Simulation summary

Ti-Ta-Cu compound Ti2TaCu6 (space group P6/mmm, #191), Li substituting for Cu, 5.56% Li
functional: r2SCAN+SOC
density of states within about 0.4 eV of the Fermi level: 0.548 states/eV per atom

ZrNb2Si2C5 (space group P3m1, #156), Al substituting for Si (site 2 of 2), 1 in 8
functional: HSE06
density of states within about 0.4 eV of the Fermi level: 0.153 states/eV per atom

V2Nb3Ta2C7 (space group R3m)
functional: r2SCAN
density of states within about 0.4 eV of the Fermi level: 0.407 states/eV per atom

Ti-W-Al compound Ti2WAl (space group P4/mmm, #123)
functional: optB86b-vdW
density of states within about 0.4 eV of the Fermi level: 0.680 states/eV per atom